First-principles data

With HSEsol, we obtain for hexagonal Hf6ZrTi2(11-20) (P6/mmm) (9.7 Å slab) (remark: doubtful: it includes the strain energy of another functional's geometry) an E_surf of 2.13 J/m².
Calculations on trigonal Cs2LaAgI6 (P-3m1) with r2SCAN meta-GGA yield a harmonic average of the effective mass of holes over crystal directions of 1.119 mₑ.
With HSE06 hybrid DFT, we obtain for gallium at the magnesium position (site 1 of 2) in HP-clinoenstatite magnesium metasilicate (1 of 12 replaced) a substitution energy E_sub of 5.13 eV.
Calculations on tetragonal Ti3MoRu2(110) (P4/mmm) (8.7 Å slab) with DFT (PBEsol) yield a work function φ of 4.53 eV.